O interstitial in amorphous InGaZnO4, charge -2, as an oxide ion, with O bonded to Ga at 1.87 Å, In at 2.11 Å, In at 2.11 Å; r²SCAN (remark: a learned potential made the glass); highest local vibrational mode frequency of the defect (harmonic, frozen host): 617 1/cm; Bader charge on that O atom: -1.29 e
SiO2, primary knock-on oxygen atom, α-quartz lattice, CN = 2 (Si), N_atoms = 180, T = 0 K, angle of recoil to [000-1] ≈ 3°, to an outward bond vector = 45°, impact parameter b = 1.2 Å for Si at 1.1 Å along the recoil direction; r²SCAN molecular dynamics (remark: this method missed its lab check in oxides; from the kinematics of one head-on collision with a free atom); minimum incident Xe ion energy to transfer the threshold displacement energy (any surviving defect): 50.9 eV; E_min of electrons to transfer Ed (any surviving defect): 128 keV